Simulation summary

Within PBEsol, Cd4Be2STe5 in P3m1, no. 156 is found to have a CBM effective mass of 0.12 m_0.
LuCaPO in R-3m, no. 166 was studied in TASK, where its CBM effective mass equals 1.61 m_0.